Computed values

r2SCAN+rVV10 predicts that Sc4Hf3Zr3Co4 (P-1) (remark: doubtful: it includes the strain energy of another functional's geometry) has a ΔH_mix relative to Sc2Zr3Co2 (C2/m) and Sc2Hf3Co2 (C2/m) of 1.075 meV per atom.